{"formula": "Co₂SbAsS₂", "sg": "P2₁, monoclinic", "xc": "LDA", "E_mix (ref. CoAsS and CoSbS, both Pca21) [meV per atom]": 22.96}